Calculated properties

We ran r2SCAN+rVV10//rev-vdW-DF2 on the reaction Ru(EtCp)(dmpd)* → Ru(dmpd)* + (EtCp)* on Ru(0001) precovered with 1.3 (EtCp) per nm² (1.59 nm² cell, dmpd: 2,4-dimethylpentadienyl) (remark: the same calculation in rev-vdW-DF2 missed its lab check on clean surfaces' barriers; any barrier to entering the layer is left out; DFT didn't follow the whole path; the saddle is mainly another motion than the bond's breaking) and found that its transition-state energy referenced to the vapor-phase reactant is -0.27 eV.
When the reaction Mo(CH2CHCH2)Cp(CO)2* → Mo(CH2CHCH2)Cp(CO)* + CO* on Mo(110) precovered with 4.6 H per nm² (1.75 nm² cell) is calculated with optB88-vdW//rev-vdW-DF2 (remark: the same calculation in rev-vdW-DF2 missed its lab check on clean surfaces' barriers), the transition-state energy referenced to the vapor-phase reactant is -4.43 eV and the ΔE<sub>TS</sub> relative to the clean surface (gas-phase reference for both) is 0.08 eV.
When the reaction Rh(acac)(cod)* → Rh(CH3C(O)CHC(CH2)O)(cod)* + H* on Rh(111) precovered with 0.6 acac per nm² (1.57 nm² cell, acac: acetylacetonate, cod: 1,5-cyclooctadiene) is calculated with optB88-vdW//rev-vdW-DF2 (remark: the same calculation in rev-vdW-DF2 missed its lab check on clean surfaces' barriers; any barrier to entering the layer is left out), the transition-state energy referenced to the vapor-phase reactant is -2.21 eV.